Computed values

We ran optB86b-vdW on Hf2CN (No. 166) and found that its magnetic moment is 0.00 μB per atom. We ran r2SCAN+rVV10 on β′-arsenic telluride and found that its magnetic moment is 0.00 μB per atom.